Computed values

[PET-OMAD-S (machine-learned potential)] ScCu₂Zn in No. 221: ΔE_f = -0.2 eV atom⁻¹
[DD-r2SCANH] RbAlP in No. 12: calculated band gap = 1.4 eV
[DFT-HSE06] MnCo₂InN in No. 123, under uniaxial strain of -1.6% in the [001] direction: net spin moment = 1.2 Bohr magnetons per atom
[DFT-r2SCAN] TiMoTaC₃ in No. 156, external pressure of 8 GPa: density of states N(E) averaged over approximately E_F ± 0.2 eV = 0.374 states/eV per atom
[DFT-r2SCAN] UFeSn in No. 189 (remark: doubtful): mean atomic volume = 20 Å³/atom
[DFT-r2SCAN] CaAgTeF in No. 129, under uniaxial strain of +0.5% in the [001] direction (remark: doubtful): direction-averaged hole mass m_h (harmonic mean) = 0.499 mₑ
[r2SCAN+D3(BJ)] TaNb₃B₄ in No. 221, under uniaxial strain of +0.8% in the [110] direction: density of states N(E) averaged over approximately E_F ± 0.2 eV = 0.208 states/eV per atom, E(ε) − E(0) = 0.879 meV per atom, uniaxial stress (tension positive) = 2.901 GPa
[r2SCAN+D3(BJ)] CH₅NSe₂ in No. 7, external pressure of 4 GPa: mean atomic volume = 12 Å³/atom
[GW (G0W0@r2SCAN)] BaSnF₆ in No. 225, (111) plane strained biaxially by +0.8%: calculated direct band gap = 10.43 eV
[DFT-PBEsol] Co₆Mg₃Al₂Si in No. 71, external pressure of 4.5 GPa: density of states N(E) averaged over approximately E_F ± 0.4 eV = 0.625 states/eV per atom
[DFT-r2SCAN] MnNi₇ in No. 139 (remark: doubtful: it includes the strain energy of another functional's geometry): ΔE_f = -0.1 eV atom⁻¹
[DFT-HSE06] PbCd4Te5 in Imm2: mean atomic volume = 38 Å³/atom
[DD-PBE0] Li₂NaTa₃O₉ in No. 164: calculated direct band gap = 4.097 eV
[optB88-vdW] Mg₂AgBr₅ in No. 63 (remark: doubtful: it includes the strain energy of another functional's geometry): ΔE_f = -1.4 eV atom⁻¹
[SevenNet-0 (machine-learned potential)] FeCo2Ga in Fm-3m, at 6 GPa: B_0 = 191 GPa
[DFT-PBEsol] Ag₂AuSbTe₄ in No. 121: mean atomic volume = 32 Å³/atom